When sphalerite-structure GaN:(Sr,Hf) with 16.7 at.% Sr and 16.7 at.% Hf relative to all cations (fully relaxed Ga32Sr8Hf8N48 supercell, one special quasi-random structure) is calculated with GGA-PBEsol (remark: not checked against measurements), the a-axis lattice constant is 4.731 Å.